DFT results

PBE predicts that TaNbCo₄ (P6̄m2) (-0.8% biaxial strain in the (0001) plane) has a strain normal to the (0001) plane of 0.630 %.
PBE predicts that Cs₂TiGe₃O₉ (P6₃/m) (+1.5% biaxial strain in the (0001) plane) has a strain normal to the (0001) plane of -0.722 %.
PBE predicts that MgZnO₂ (P3m1) (-1% biaxial strain in the (0001) plane) has a strain normal to the (0001) plane of 0.985 %.
r2SCAN gives MgZn₃O₄ (P3m1) (-1% biaxial strain in the (0001) plane) a strain normal to the (0001) plane of 1.015 %.
r2SCAN predicts that α-Ga₂O₃ (-2.4% biaxial strain in the (0001) plane) has a strain normal to the (0001) plane of 1.794 %.
rev-vdW-DF2 gives WMoTe₄ (P3̄m1) (+1% biaxial strain in the (0001) plane) a strain normal to the (0001) plane of -0.527 %.
PBEsol predicts that NaBeSb (P63/mmc) (-1.6% biaxial strain in the (0001) plane) has a strain normal to the (0001) plane of 0.788 %.
PBEsol predicts that ScInGa₂O₆ (P3m1) (+1% biaxial strain in the (0001) plane) has a strain normal to the (0001) plane of -0.773 %.
PBE gives CuNbO₃ (R3̄c) (-1% biaxial strain in the (0001) plane) (remark: doubtful) a strain normal to the (0001) plane of 1.098 %.
PBEsol gives Cu₃TeS₃Cl (R3m) (+2% biaxial strain in the (0001) plane) a strain normal to the (0001) plane of -1.429 %.
PBE+D3(BJ) gives FeTaP₂I₂ (P6̄m2) (-0.8% biaxial strain in the (0001) plane) a strain normal to the (0001) plane of 0.088 %.
PBEsol gives NaMg₁₄V (P6̄m2) (+0.8% biaxial strain in the (0001) plane) a strain normal to the (0001) plane of -0.398 %.
LDA predicts that Ti3TaCo12 (R-3m) (+1.2% biaxial strain in the (0001) plane) has a strain normal to the (0001) plane of -0.658 %.
PBEsol gives anti-CdCl2-type Cs₂O (-2.25% biaxial strain in the (0001) plane) a strain normal to the (0001) plane of 2.392 %.
PBE+D3(BJ) predicts that SbTaSe₄ (P6̄m2) (-1% biaxial strain in the (0001) plane) has a strain normal to the (0001) plane of 0.421 %.
LDA gives Li₂TaSbO₆ (R3) (-0.5% biaxial strain in the (0001) plane) a strain normal to the (0001) plane of 0.351 %.